Q: What does PET-MAD-S 1.6 (machine-learned potential) give for MgCuIn4S8 (space group F-43m)?
A: The GH is 24.11 GPa, the modulus of elasticity (Hill average) is 65.10 GPa, the highest phonon frequency at q = 0 for the cell used in the calculation is 368.0 cm-1, the mixing enthalpy with respect to I41/amd CuIn2S4 and I41/amd MgIn2S4 is 4.066 meV/atom, the ν_VRH is 0.350 and the aggregate compressional wave velocity VP is 4.884 km/s.

Q: What does GGA-PBE give for PdNiGeSi (space group Pmn2_1)?
A: The a is 3.413 Å, the unit-cell parameter b is 5.613 Å, the unit-cell parameter c is 6.043 Å, the density ρ is 7.625 g/cm3, the nearest-neighbor distance averaged over all atoms is 2.394 Å and the smallest interatomic separation is 2.352 Å.

Task: estimate the GGA-PBEsol result for a B_Si center (site 6 of 8) in Ge3Si4 (space group Imm2) (1 in 16).
Answer: a 3.876 Å, unit-cell parameter b 3.875 Å, unit-cell parameter c 38.34 Å, average distance from the dopant site to its 4 nearest neighbors 2.082 Å and ΔV_atom/V_atom -3.219 %

Q: What does WC give for BaCaLiMgZn2 (space group Pm) (remark: doubtful: it includes the strain energy of another functional's geometry)?
A: The mixing enthalpy with respect to Amm2 BaCaMg2Zn2 and Amm2 BaCaLi2Zn2 is -3.000 meV/atom.

Q: What does vdW-DF2 give for a film, in (10-10) orientation, of Sr (about 7 Å thick, with La for the outermost Sr)?
A: The DOS near EF (about ±0.2 eV) is 2.462 states/eV per atom.

Q: What does GGA-PBEsol give for the (100) surface plane of Sc2O3 (space group C2/m) (16.9 Å film)?
A: The EA is 2.79 eV.

Q: What does PBE+D3(BJ) give for a neutral S_Se center in ordered WS1.75Se0.25 (space group P3m1) (48-atom cell)?
A: The calculated widest gap in the density of states around EF is 0.796 eV and the calculated occupied-unoccupied gap is 0.796 eV.

Task: estimate the PET-OMat-S (machine-learned potential) result for the (100) surface plane of ordered PbSe0.8Te0.2 (space group C2/m) (18.9 Å film).
Answer: surface energy per unit area 0.32 J m⁻²

Q: What does PW91 give for the (001) surface of rock-salt ZrN (space group Fm-3m) (18.2 Å film) (remark: doubtful: it includes the strain energy of another functional's geometry)?
A: The surface energy per unit area is 1.39 J m⁻².

Task: estimate the GGA-PBE result for the (11-20) surface plane of AgCuBr2 (space group R3m) (8.4 Å film).
Answer: calculated energy band gap 1.00 eV

Task: estimate the GGA-PBEsol result for the (11-20) surface of MgInAlO4 (space group R3m) (6.6 Å film).
Answer: EA 4.00 eV

Task: estimate the GGA-PBE result for In4AsP3 (space group P-43m).
Answer: a 6.002 Å

Q: What does MACE-MPA-0+D3(BJ) (machine-learned potential) give for Sc2In2Al3N7 (space group R3m)?
A: The compression modulus is 225 GPa.

Task: estimate the HSE06@PBE result for a neutral V_O center (3-fold site) in a sheet of MgH4ZnO4 (20-atom cell) (remark: doubtful).
Answer: EA 0.90 eV

Task: estimate the PET-OMat-S (machine-learned potential) result for the (11-20) surface plane of BiAs (space group R3m) (16.7 Å film).
Answer: surface energy per unit area 0.45 J m⁻²

Task: estimate the HSE06@PBE result for a sheet of As2S3 (space group P-1) (2 layers).
Answer: calculated energy band gap 2.82 eV
When bulk As2S3 (amorphous) is measured, the optical gap is 2.41 eV (295 K, Tauc plot).